Calculated properties

Hf2Zr2C2SeS (P3m1), P3m1 order with 5% unlike pairs by PET-OMat-S (machine-learned potential) → energy relative to the P-6m2 order with 32% unlike pairs 5.117 meV/atom